First-principles data

orthorhombic BaTe₆W₂Zn [Cmcm] / r2SCAN meta-GGA / net spin moment 0.0 μ_B/atom
orthorhombic CuFeO₃Sr [Cmce] / r²SCAN+U / net spin moment 0.0 μ_B/atom